Simulation summary

GGA-PBEsol gives NiPdPtFe5 [Amm2, No. 38] a volume of 12 Å³ per atom. HSE06 gives Al3InSb3As [P3m1, No. 156] (under biaxial strain of +1% in the (11-20) plane) a volume of 29 Å³ per atom. GGA-PBEsol predicts that InScS2 [R3m, No. 160] (1 GPa) has a volume of 21 Å³ per atom. rVV10 gives C5H10CdN4O4S2 [P212121, No. 19] a volume of 11 Å³ per atom.